First-principles data

Within PBEsol+D3, Hg substituting for Ga (3-fold site) in SrGa6 (P4/mmm) (1 in 24) is found to have an electronic density of states near the Fermi level (within about 0.4 eV) of 0.306 states/eV per atom.

Pd<sub>4</sub>CoNi<sub>3</sub>Ge<sub>4</sub> (I-42m) was studied in MS-PBEl, where its electronic density of states near the Fermi level (within about 0.4 eV) equals 0.280 states/eV per atom.

Within rev-vdW-DF2, a neutral tungsten antisite on the hafnium site (WHf) in HfWN (P3m1) (calculated in a cell of 27 atoms) is found to have an electronic density of states near the Fermi level (within about 0.4 eV) of 0.414 states/eV per atom.

Within DFT-r2SCAN, Ta<sub>3</sub>Nb<sub>2</sub> (I4/mmm) is found to have an electronic density of states near the Fermi level (within about 0.4 eV) of 1.325 states/eV per atom.